Computed values

a near-interface Ge vacancy in SiO2/Si0.5Ge0.5(001) (Si0.5Ge0.5 pseudomorphic to Si) (3.7 Å into the Si0.5Ge0.5 from interface 1, at a site bonded to 1 Ge + 3 Si) was studied in HSE06 (remark: one site in one model; this method missed its lab check), where its ε_vert(-1→-2) − E_VBM(Si0.5Ge0.5) equals 1.01 eV, its ionic relaxation energy in charge state -2 after a vertical transition from charge state -1 equals 0.29 eV, its ε_vert(-2→-1) − E_VBM(Si0.5Ge0.5) equals 0.44 eV, its ionic relaxation energy in charge state -1 after a vertical transition from charge state -2 equals 0.28 eV and its ΔQ (-1/-2) equals 5.8 amu^½ Å.